| crystal | theory | remark | thermochemical threshold energy at 0 K [eV] |
|---|---|---|---|
| electron-induced ion-pair dissociation of gaseous RuH2(PF3)3 into PF3⁻ and rearranged RuH2(PF3)2⁺ | PBE0-D3(BJ)//ωB97X-D3(BJ) | not checked against measurements | 10.26 |
| the gas-phase dissociative electron attachment e⁻ + TiCl(OMe)3 → TiCl(OMe)2 + OCH3⁻ | ωB97M-V//ωB97X-D3(BJ) | not checked against measurements | 2.34 |
| gas-phase dissociative electron attachment e⁻ + PtMe3(OH) → PtMe2(OH)⁻ + CH3 | r2SCAN-D4//ωB97X-D3(BJ) | not checked against measurements | -0.08 |
| ionizing collision of an electron with a free WH2F4 molecule producing WH2F3 + F⁺ + 2e | ωB97M-V//ωB97X-D3(BJ) | not checked against measurements | 22.21 |